α-Al(111)/α-B6O(0001) interface, fit 2
functional: r2SCAN+rVV10 with HSE06 band edges
remark: this method failed a lab check: a barrier's change between two metals on one substrate
electron barrier height: 0.0283 eV
hole barrier height: 2.78 eV

rhombohedral PdCoO2(01-12)/cubic ErNiSb(110) interface
functional: r2SCAN+rVV10 with HSE06 band edges
remark: this method failed a lab check: a barrier's change between two metals on one substrate; 4f levels left out
electron barrier height: 0.355 eV
hole barrier height: 0.0421 eV

4H-SiC covered by a-La0.8Al0.2O1.5
functional: r2SCAN with hybrid band edges
remark: a learned potential made the glass; this method failed a lab check: barrier for electrons
conduction band discontinuity ΔEc (positive if higher in La0.8Al0.2O1.5): 0.526 eV

Cmcm TiSi2(021) on R-3m Ca2AsI(0001)
functional: r2SCAN+rVV10 with HSE06 band edges
remark: this method failed a lab check: a barrier's change between two metals on one substrate
electron barrier height: 1.32 eV
hole barrier height: 0.779 eV

B35 CoSn(10-10)/trigonal CaZn2P2(10-11) interface
functional: r2SCAN+rVV10 with HSE06 band edges
remark: this method failed a lab check: a barrier's change between two metals on one substrate
electron barrier height: 0.749 eV
hole barrier height: 0.748 eV

Pnma PtSi(100) on F-43m BeS(111)B
functional: r2SCAN+rVV10 with HSE06 band edges
remark: this method failed a lab check: a barrier's change between two metals on one substrate
electron barrier height: 1.81 eV
hole barrier height: 2.27 eV

Fm-3m ErAs(100) on P42/mnm SnO2(110)
functional: r2SCAN+rVV10 with HSE06 band edges
remark: this method failed a lab check: a barrier's change between two metals on one substrate; 4f levels left out
electron barrier height: -0.358 eV
hole barrier height: 3.21 eV

Fm-3m Pb(100) on Pnma Sb2S3(100)
functional: r2SCAN+rVV10 with HSE06 band edges
remark: this method failed a lab check: a barrier's change between two metals on one substrate
electron barrier height: 0.225 eV
hole barrier height: 1.56 eV

cubic ScPd3(110)/cubic ThO2(110) interface, fit 2
functional: r2SCAN+rVV10 with HSE06 band edges
remark: this method failed a lab check: a barrier's change between two metals on one substrate
electron barrier height: 3.15 eV
hole barrier height: 2.89 eV

tetragonal Mn2Au(001)/rhombohedral NaScO2(10-14) interface
functional: r2SCAN+rVV10 with HSE06 band edges
remark: this method failed a lab check: a barrier's change between two metals on one substrate
electron barrier height: 1.01 eV
hole barrier height: 4.77 eV

α-W(110)/orthorhombic Ca3SiO(001) interface
functional: r2SCAN+rVV10 with HSE06 band edges
remark: this method failed a lab check: a barrier's change between two metals on one substrate
electron barrier height: 0.854 eV
hole barrier height: -0.301 eV

tetragonal NbRu(111)/cubic BaZrO3(100) interface, fit 2
functional: r2SCAN+rVV10 with HSE06 band edges
remark: this method failed a lab check: a barrier's change between two metals on one substrate
electron barrier height: 1.09 eV
hole barrier height: 3.59 eV